As measured, unstrained MoTe2 (2H, P63/mmc) has a band gap of 1.0 eV (indirect, bulk). Within hybrid DFT (HSE06), 3R-MoTe2 in R3m (+3% biaxial strain in the (0001) plane, other dimensions held) is found to have a calculated E$_{gap}$ of 0.86 eV. Within DFT (LDA), antiperovskite Sr$_3$SnO (ε$_{biax}$ = -1.2% in the (001) plane) (remark: without LO-TO splitting) is found to have a highest phonon wavenumber at q = 0 (without LO–TO splitting) of 289 cm^-1. monoclinic Mg$_2$Ge$_2$PBi$_3$ in C2, no. 5 (applied [001]–[010] shear of +2.25%) was studied in DFT (PBEsol), where its calculated E$_{gap}$ equals 0.00 eV. KCuS in Cmcm was studied in DFT (PBEsol), where its bulk modulus equals 48 GPa.